{"compound": "monoclinic V11CrB8", "space_group": "No. 10", "method": "r²SCAN", "ω_p [eV]": 3.48, "v_F,rms [×10⁵ m/s]": 4.35, "ρ·λ [×10⁻¹⁶ Ω m²]": 18.3, "min. plasma freq. [eV]": 2.90, "maximum plasma energy ħω_p [eV]": 4.10, "product of resistivity and electron mean free path along the most favourable axis [×10⁻¹⁶ Ω m²]": 13.3}